Calculated properties

RPA@r2SCAN run on trigonal CdGeTeO6 (P312) finished: ΔE_f = -1.49 eV per atom
LDA run on triclinic CaAl2Ga2O7 (P-1) (remark: doubtful: it includes the strain energy of another functional's geometry) finished: ΔE_f = -2.81 eV per atom
GGA-PBEsol run on cubic RhPt (Pm-3m) finished: ΔE_f = 0.23 eV per atom
r2SCAN+rVV10 run on rhombohedral Cd2Zn2Se3Te (R3m) finished: ΔE_f = -0.68 eV per atom
RPA@r2SCAN run on tetragonal TaRhPt2 (P4/mmm) finished: ΔE_f = -0.71 eV per atom
r²SCAN run on triclinic RbScC2S2O4 (P-1) finished: ΔE_f = -1.70 eV per atom
RPA@r2SCAN run on HfPdAgAl (F-43m) finished: ΔE_f = -0.46 eV per atom
GGA-PBEsol run on orthorhombic TiAuAl (Immm) finished: ΔE_f = -0.52 eV per atom
GGA-PBEsol run on tetragonal Sn3CGe2 (I-4m2) finished: ΔE_f = 0.46 eV per atom
rVV10 run on Ti2SSeTe2 (Pm) finished: ΔE_f = -0.97 eV per atom
HSE06 run on Sr3Ag2Mg2P4 (P-3m1) finished: ΔE_f = -0.95 eV per atom
GGA-PBEsol run on trigonal IrRh5Ni3 (P31m) finished: ΔE_f = 0.04 eV per atom
r²SCAN run on hexagonal WTiC2 (P-6) finished: ΔE_f = -0.06 eV per atom
GGA-PBEsol run on orthorhombic KNa2ZnH5 (Immm) finished: ΔE_f = -0.14 eV per atom
r²SCAN run on Cu2In2STeSe2 (C2) finished: ΔE_f = -0.52 eV per atom
r²SCAN run on tetragonal HgInAt4 (I-4) finished: ΔE_f = -0.54 eV per atom
SevenNet-0+D3(BJ) (machine-learned potential) run on rhombohedral Sr2ScTaO6 (R-3) finished: ΔE_f = -3.34 eV per atom
r2SCAN+rVV10 run on rhombohedral SnWS4 (R3m) finished: ΔE_f = -0.52 eV per atom
rVV10 run on monoclinic NbSe3S8 (C2) finished: ΔE_f = -0.14 eV per atom
PBEsol+D3 run on monoclinic Au2ZnSiSe2Te2 (C2) (remark: doubtful: it includes the strain energy of another functional's geometry) finished: ΔE_f = -0.11 eV per atom
vdW-DF-cx run on tetradymite (Bi2Te2S) (R-3m) (remark: doubtful: it includes the strain energy of another functional's geometry) finished: ΔE_f = -0.33 eV per atom
LDA run on rhombohedral CdLu2SiO6 (R-3) (remark: doubtful: it includes the strain energy of another functional's geometry) finished: ΔE_f = -3.02 eV per atom
r²SCAN run on tetragonal Ru4Zn2GaGe (P4/mmm) finished: ΔE_f = -0.14 eV per atom
LDA run on rhombohedral Cs3Rb2AgSb2 (R-3m) (remark: doubtful: it includes the strain energy of another functional's geometry) finished: ΔE_f = -0.44 eV per atom